DFT results

non-crystalline In-Ga oxide of metal composition In:Ga = 1:5, In atom (bonded to 6 O; to 5 O without the defect; 2.57 Å from the defect) at interstitial H (charge +1; as a hydroxyl; nearest metals Ga at 2.5 Å, In at 2.6 Å, Ga at 2.6 Å, In at 2.6 Å and Ga at 2.7 Å)
functional: LAK on r2SCAN geometries
remark: such values missed their lab check, which had only other elements; a learned potential made the glass
¹¹⁵In nuclear quadrupole coupling constant (C_Q): 212 MHz

non-crystalline In-Ga oxide of metal composition In:Ga = 3:1, In atom (bonded to 5 O and 1 H; to 6 O without the defect; 1.95 Å from the defect) at an O vacancy holding two H (charge 0; as two H on metals; the missing O was bonded to 3 In and 1 Ga; nearest metals Ga at 2.1 Å, In at 2.2 Å, In at 2.2 Å, In at 2.3 Å and In at 3.6 Å)
functional: LAK on r2SCAN geometries
remark: such values missed their lab check, which had only other elements; a learned potential made the glass
¹¹⁵In nuclear quadrupole coupling constant (C_Q): 91 MHz

amorphous 3:2:1 indium-gallium-zinc oxide, In atom (bonded to 5 O; to 6 O without the defect; 2.94 Å from the defect) at interstitial H (charge -1; as H on metal; nearest metals In at 1.8 Å, Ga at 2.4 Å, Ga at 2.9 Å, In at 2.9 Å and Zn at 3.0 Å)
functional: HSE06 on r2SCAN geometries
remark: such values missed their lab check, which had only other elements; a learned potential made the glass; usually not the lowest form at this charge
¹¹⁵In nuclear quadrupole coupling constant (C_Q): 250 MHz

amorphous In-Zn oxide (In:Zn = 2:1), In atom (bonded to 4 O; to 5 O without the defect; 2.52 Å from the defect) at an O vacancy (charge +2; the missing O was bonded to 1 In and 3 Zn; nearest metals Zn at 1.9 Å, Zn at 2.3 Å, Zn at 2.4 Å, In at 2.5 Å and In at 3.3 Å)
functional: HSE06 on r2SCAN geometries
remark: such values missed their lab check, which had only other elements; a learned potential made the glass
¹¹⁵In nuclear quadrupole coupling constant (C_Q): 100 MHz